Calculated properties

Q: What does RPBE//r2SCAN+rVV10 give for the reaction Fe(CO)5 → Fe(CO)4* + CO (neutral ligand's displacement) on NH₂/NH-terminated β-Si₃N₄(0001) (6.0 NH₂ nm⁻², 6.0 NH nm⁻²) (1.50 nm² cell) (remark: not checked against measurements)?
A: The activation barrier from the adsorbed state is 1.72 eV, the E_TS − E(separated reactants) is 1.96 eV, the reverse reaction barrier relative to the adsorbed product state is 0.33 eV and the E_a,overall incl. desorption (largest energy increase from any state to a later one) is 1.96 eV.

Task: estimate the RPBE on r2SCAN geometries result for Y diffusion by exchange with a vacancy in tantalum nitride in P6̄m2 (on Ta's site, paired with a vacancy of Ta) (remark: not checked against measurements).
Answer: impurity–vacancy binding energy (positive if attractive) 0.84 eV

Q: What does DFT-r2SCAN give for an O atom (bonded to 2 In, 1 Ga and 1 Zn; 2.60 Å from the defect) at an O vacancy (charge +2; the missing O was bonded to 3 In and 1 Ga; nearest metals In at 2.2 Å, In at 2.3 Å, Ga at 2.4 Å, In at 2.5 Å and In at 3.3 Å) in amorphous 2:1:1 indium-gallium-zinc oxide (remark: such values missed their lab check; a learned potential made the glass)?
A: The ¹⁷O C_Q is -3.40 MHz and the quadrupole asymmetry parameter η is 0.16.

Q: What does r2SCAN+rVV10 give for a surface Ru atom (bonded to 9 Ru, and to N of the adsorbate; 0.1 Å above the adsorbate-free surface's top heavy atom) beside intact adsorbed (3-aminopropyl)triethoxysilane on clean Ru(0001) (coverage 0.63 per nm²)?
A: The min. Ru-Ru bond distance is 2.61 Å, the upper end of the Ru–Ru bond-length range is 2.75 Å and the Ru–N bond length to the adsorbate is 2.24 Å.